tetragonal WSi2 was studied in PBEsol with the coupling to phonons, where its Sommerfeld coefficient equals 0.57 mJ/(mol K²).
Within PBEsol with the coupling to phonons, Sr2Mg [I4/mmm] is found to have a Sommerfeld coefficient of 7.28 mJ/(mol K²).
Within PBEsol with the coupling to phonons, CaRh6Si3B [P-6m2, hexagonal] is found to have a Sommerfeld coefficient of 14.09 mJ/(mol K²).
Within PBEsol with the coupling to phonons, La4PtZn [Pmn21] is found to have a Sommerfeld coefficient of 33.05 mJ/(mol K²).
Ac2Cu [I4/mmm] was studied in PBEsol with the coupling to phonons, where its Sommerfeld coefficient equals 17.08 mJ/(mol K²).
Within PBEsol with the coupling to phonons, NaSnTe2 [R-3m, rhombohedral] is found to have a Sommerfeld coefficient of 5.85 mJ/(mol K²).
Within PBEsol with the coupling to phonons, LiMg2Zr [P4/mmm, tetragonal] is found to have a Sommerfeld coefficient of 12.82 mJ/(mol K²).
BaCuSi [P-6m2, hexagonal] was studied in PBEsol with the coupling to phonons, where its Sommerfeld coefficient equals 9.30 mJ/(mol K²).
Within PBEsol with the coupling to phonons, BaIr2C [P4/mmm, tetragonal] is found to have a Sommerfeld coefficient of 6.82 mJ/(mol K²).
Within PBEsol with the coupling to phonons, HfTaTc [Cmcm, orthorhombic] is found to have a Sommerfeld coefficient of 8.31 mJ/(mol K²).
Ti2Nb2CuGe [F222, orthorhombic] was studied in PBEsol with the coupling to phonons, where its Sommerfeld coefficient equals 24.43 mJ/(mol K²).
Within PBEsol with the coupling to phonons, SrPd2Al2 [I4/mmm] is found to have a Sommerfeld coefficient of 9.63 mJ/(mol K²).